ordered In₀.₂Ga₀.₈Sb in I4̄, (1 0 0) facet, 9.8 Å film / HSE06 / surface energy γ: 0.69 J m-2
Ca8 Ga2 Si1 in C2/m, (1 1 0) facet, 9.9 Å film / MACE-MPA-0 (machine-learned potential) / surface energy γ: 0.59 J m-2
Co1 Ge1 Zr1 in Pnma, (0 0 1) facet, 3.6 Å film / LDA (remark: doubtful: it includes the strain energy of another functional's geometry) / surface energy γ: 2.48 J m-2
Ag2 As1 S3 in Imm2, (0 1 0) facet, 11.4 Å film / r2SCAN / surface energy γ: 0.24 J m-2
BaCaFeN2 in C2/m, (010) surface, 9.9 Å film / PET-OMat-S (machine-learned potential) (remark: not the ground state) / surface energy γ: 0.49 J m-2
Ag3 Pd1 in P6₃/mmc, (101̄1) facet, 10.1 Å film / optB86b-vdW (remark: doubtful: it includes the strain energy of another functional's geometry) / surface energy γ: 1.38 J m-2
Al2 Ca1 Zn4 in I4/mmm, (1 0 1) facet, 8.2 Å film / PBEsol / surface energy γ: 0.94 J m-2
Nb1 V5 in P3̄m1, (101̄0) facet, 14.8 Å film / SOGGA (remark: doubtful: it includes the strain energy of another functional's geometry) / surface energy γ: 2.97 J m-2